Simulation summary

r²SCAN+rVV10 run on a-SiO2 terminated by OH at an areal density of 4.1 nm⁻², band of the bend of OH bonded to Si (the highest in wavenumber of 3 such; one mode per cell) at the reacting site after the step O-H* + O-MoOCl3* → (O)2MoOCl2* + HCl (earlier: MoOCl4 binds at O-H and loses Cl as HCl), in-plane cell area of 1.5 nm² (remark: not checked against measurements; one small patch, and a learned potential made the glass; the product may have lower forms) finished: infrared intensity (per cell, field normal to the surface) = 0.9 km/mol